Computed values

formula, system, method, remark, bond length Cl-B [Å], shortest hydrogen-bond length from H to its acceptor (accepted from N) [Å], height above the adsorbate-free surface's top heavy atom [Å]
NH-terminated TiN(111) (1 ML of NH on the sites of the next N layer), "Cl atom (in BCl2; bonded to B; accepting 2 H bonds from N; one of 2 alike) of the adsorbed product of the step N-H* + BCl3 → N-BCl2* + HCl, coverage 1.08 per nm²", r2SCAN+rVV10, an idealized termination; the product may have lower forms, 1.82, 2.45, 2.6